Calculations on Ba3Y2O5F2 (I4/mmm) with DFT-r2SCAN yield an electron density of states mass of 0.57 m_e, an effective density of conduction states at 300 K of 1.1e+19 per cm³, a distance to the next conduction band of 0.05 eV, a hole mass of 1.4 m_e, a hole density of states mass of 4.7 m_e and an effective density of valence states at 300 K of 2.6e+20 per cm³.